Calculated properties

- CrBr₂ (C2/m, #12), at 3 GPa: DFT-PBE (remark: not the ground state) total magnetic moment per atom 1.33 Bohr magnetons per atom
- Ru2PtNi9 (P4/mmm): DFT-PBEsol total magnetic moment per atom 0.68 Bohr magnetons per atom
- MgCdCrO₄ (Imma, #74): DFT (r2SCAN) total magnetic moment per atom 0.29 Bohr magnetons per atom
- Bh CoPt (P-6m2, #187), at 4 GPa: DFT (LDA) total magnetic moment per atom 1.07 Bohr magnetons per atom; vs lab value: CoPt (L1_0, P4/mmm) at ambient pressure: saturation moment per atom 0.95 μB (sample only partially ordered, neutron diffraction)
- Mn₂Ni (P4/nmm, #129): DFT-PBEsol total magnetic moment per atom 0.30 Bohr magnetons per atom
- Mn₂Ga₂O₅ (Ima2, #46): PBE+U total magnetic moment per atom 0.00 Bohr magnetons per atom
- MnCoP (Pnma, #62), -0.75% biaxial strain in the (001) plane: DFT-PBE total magnetic moment per atom 0.99 Bohr magnetons per atom; vs lab value: unstrained MnCoP (Pnma): saturation moment per atom 1 μB (approximate)
- SrFePt (Imma, #74), -1.2% uniaxial strain along [100]: DFT-PBEsol total magnetic moment per atom 0.87 Bohr magnetons per atom
- CuCr2Se4 (Fd-3m): DFT (r2SCAN) total magnetic moment per atom 0.74 Bohr magnetons per atom; vs lab value: saturation moment per atom 0.706 μB (normal spinel)
- Sr₃CuFe₂O₆ (P4/mmm, #123), +0.75% uniaxial strain along [100]: DFT-PBE total magnetic moment per atom 0.55 Bohr magnetons per atom
- Mn2Co3Ni3 (P-4m2): DFT-PBEsol total magnetic moment per atom 1.04 Bohr magnetons per atom
- Mg₃FeF₈ (Cmmm, #65), +1.8% shear strain between [010] and [100]: DFT-PBEsol total magnetic moment per atom 0.33 Bohr magnetons per atom
- Nb3MoCo8 (P-4m2), at 3 GPa: DFT-PBE (remark: doubtful) total magnetic moment per atom 0.24 Bohr magnetons per atom
- Cr3CoS4Br4, sheet: PBE+U total magnetic moment per atom 0.92 Bohr magnetons per atom
- Sr₂Mn₂O₅ (Pbam, #55), spins alternating (100) planes: DFT-PBEsol total magnetic moment per atom 0.00 Bohr magnetons per atom
- Na₂Mn₃VO₈ (R-3m, #166): DFT (LDA) total magnetic moment per atom 0.68 Bohr magnetons per atom
- CrMnO₄ (Cmmm, #65), at 10 GPa: DFT (LDA) total magnetic moment per atom 0.13 Bohr magnetons per atom; vs lab value: Mn0.5Cr0.5O2 (alloy, orthorhombically distorted rutile, CaCl2 type, Pnnm) at ambient pressure: saturation moment per atom 0.107 μB
- NbTi₃O₈ (C2/m, #12), +0.75% biaxial strain in the (001) plane: DFT-PBE total magnetic moment per atom 0.05 Bohr magnetons per atom
- Hf₂NbTiO₈ (P-42m, #111): r2SCAN+rVV10 (remark: doubtful: the run may have ended in a false, metastable or unconverged electronic or spin state) total magnetic moment per atom 0.00 Bohr magnetons per atom
- La₂Ni₂Cu₄P₅ (I4/mmm, #139): DFT-PBE total magnetic moment per atom 0.00 Bohr magnetons per atom
- PtNi₃ (R-3m, #166), spins alternating (11-20) planes: DFT-PBEsol total magnetic moment per atom 0.00 Bohr magnetons per atom; vs lab value: Ni0.75Pt0.25 (alloy): saturation moment per atom 0.44 μB
- FeNi₂Ge (P4/mmm, #123), +2% biaxial strain in the (001) plane, other dimensions held: DFT (r2SCAN) (remark: not the ground state) total magnetic moment per atom 0.90 Bohr magnetons per atom
- CoNi2Cu2 (R-3m): revPBE total magnetic moment per atom 0.57 Bohr magnetons per atom
- Gd₂Ni₁₂P₇ (P-6, #174): PBE+U total magnetic moment per atom 0.00 Bohr magnetons per atom